[GFN1-xTB (tight binding)] W3PtS8 in P-6m2: calculated band gap = 0.00 eV